PBE predicts that a germanium atom occupying an indium lattice site in In2GaAl3N6 (#157) (1 out of 6) has a substitution energy of 0.4 eV.
PBE+D3(BJ) predicts that a titanium atom occupying a hafnium lattice site in HfTe2 (hafnium ditelluride) (#164) (1 out of 9) has a substitution energy of 0.5 eV.
r2SCAN predicts that a nitrogen atom occupying an oxygen lattice site (site 4 of 4) in MgZn3O4 (#156) (1 out of 16) has a substitution energy of 5.1 eV.
PET-MAD-S 1.6 (machine-learned potential) predicts that a phosphorus atom occupying a germanium lattice site (site 1 of 2) in Si3CGe2 (#156) (1 out of 8) has a substitution energy of -0.5 eV.
r2SCAN predicts that an antimony atom occupying a germanium lattice site in A15 niobium-germanium (#223) (1 out of 8) has a substitution energy of 0.0 eV.
optB88-vdW predicts that a boron atom occupying a silicon lattice site (next to 4 Si) in SiGe (#187) (1 out of 16) (remark: doubtful: it includes the strain energy of another functional's geometry) has a substitution energy of 0.7 eV.
vdW-DF predicts that Ta substituting for Hf in HfZrS3Te (P3m1) (1 in 4) (remark: doubtful: it includes the strain energy of another functional's geometry) has a substitution energy of 2.5 eV.
PBEsol gives a manganese atom occupying a tungsten lattice site (next to 4 Mo and 4 W) in WMo (#12) (1 out of 12) a substitution energy of 0.6 eV.
SevenNet-l3i5 (machine-learned potential) gives an oxygen atom occupying a nitrogen lattice site (next to 3 Al and 3 Sc) in YScAlN3 (#156) (1 out of 12) a substitution energy of -2.6 eV.
PBE gives a carbon atom occupying a germanium lattice site in GeS (germanium monosulfide) (#160) (-3% biaxial strain in the (0001) plane, 1/16 doping) (remark: doubtful) a substitution energy of 3.5 eV.
PET-OMat-S (machine-learned potential) gives an antimony atom occupying a germanium lattice site (site 1 of 3) in Ge3Si7 (#8) (1 out of 9) a substitution energy of 0.9 eV.
PBE gives a cadmium atom occupying a lithium lattice site in Li2AuP (#194) (1 out of 16) a substitution energy of 2.1 eV.
PET-OMat-S (machine-learned potential) predicts that a zirconium atom occupying a niobium lattice site in NbWS3Se (#156) (1 out of 4) (remark: doubtful: it includes the strain energy of another functional's geometry) has a substitution energy of -0.6 eV.
rev-vdW-DF2 gives an iodine atom occupying a tellurium lattice site in Hf2ZrSe5Te (#156) (1 out of 4) (remark: doubtful: it includes the strain energy of another functional's geometry) a substitution energy of -0.4 eV.
MACE-MPA-0 (machine-learned potential) predicts that a nitrogen atom occupying an oxygen lattice site (next to 2 Ti) in Ba2NbTiO6 (#123) (1 out of 24) has a substitution energy of 3.2 eV.
PBEsol predicts that a boron atom occupying a germanium lattice site in Ge2SiN4 (#122) (1 out of 8) has a substitution energy of 0.3 eV.
PBEsol predicts that a gallium atom occupying a magnesium lattice site in MgCu3S2Se2 (#156) (1 out of 4) has a substitution energy of 0.3 eV.
PET-OMat-S (machine-learned potential) predicts that an arsenic atom occupying a nitrogen lattice site in zinc blende gallium nitride (1 out of 27) has a substitution energy of 3.3 eV.
SevenNet-0 (machine-learned potential) predicts that O substituting for N (next to 6 Zr) in Hf2Zr2CN3 (R3m) (1 in 12) has a substitution energy of -1.4 eV.
PBE predicts that a nitrogen atom occupying a carbon lattice site (site 6 of 6) in GeSi5C6 (#156) (1 out of 24) has a substitution energy of 0.2 eV.
PBEsol predicts that a gallium atom occupying a zinc lattice site in MgZnO2 (#156) (+3% biaxial strain in the (0001) plane, 1/9 doping) has a substitution energy of -0.1 eV.
PET-OMAD-S (machine-learned potential) gives Ge substituting for Sb in zinc-blende InSb (F-43m) (1 in 16) a substitution energy of 0.7 eV.
PBEsol gives Sb substituting for Mg in MgCdSnSiO6 (R3) (1 in 4) a substitution energy of 6.3 eV.
r2SCAN gives a strontium atom occupying a barium lattice site in BaAu5 (#191) (1 out of 6) a substitution energy of 0.1 eV.